Simulation summary

When MgNb2Ni3 (#123) (same cell size and shape as MgNb2Ir3) is calculated with DFT (PBEsol) (remark: without LO-TO splitting), the top optical phonon is 202 cm-1.